Calculated properties

| Compound | Symmetry | Case | Functional | Remark | Result | experimental value |
|---|---|---|---|---|---|---|
| WSe3O12 | C2 | - | r²SCAN | - | electron effective mass m* 0.26 m₀ | - |
| AlAs (aluminum arsenide) | P4₂/mnm | Se atom occupying an As lattice site, 1/16 substitution | HSE06 | - | calculated largest gap near EF 1.937 eV; calculated ε(lowest unoccupied) − ε(highest occupied) 0.000 eV | undoped AlAs (cubic, F-43m): band gap = 2.16 eV (indirect) |
| Co₈RhTa₃ | P2/m | Ti atom occupying a Ta lattice site (next to 10 Co and 2 Rh), 1/6 substitution | SOGGA | doubtful: it includes the strain energy of another functional's geometry | substitution energy -0.14 eV | - |
| O₅Sr₂Zn₃ | - | slab cut parallel to the (010) plane, thickness ≈ 8 Å, indices referred to the ordered cell | vdW-DF-cx | - | E_vac − E_CBM 2.57 eV | - |
| Al₂Ru₃Ti | P4/mmm | neutral Ru vacancy (next to 8 Al), 24-site supercell | MVS | doubtful | electronic density of states near the Fermi level (within about 0.4 eV) 0.557 states/eV per atom | - |
| CdMgO₃Zn | P2/m | neutral Zn vacancy (site 1 of 2), pure-element reservoirs, 24-atom supercell | HSE06 | doubtful: it includes the strain energy of another functional's geometry | formation energy 5.37 eV | - |
| Cr₃O₈Zn₂ | C2/m | - | r²SCAN | - | closest atom–atom distance 1.863 Å | - |
| rhombohedral antimony | - | substitutional Sc impurity, 3.12% Sc doping | r²SCAN | - | unit-cell parameter a 4.326 Å; c lattice constant 11.52 Å; ⟨d⟩ from the doped site to its 6 NNs 3.054 Å; relative variation of the volume per atom -1.550 % | - |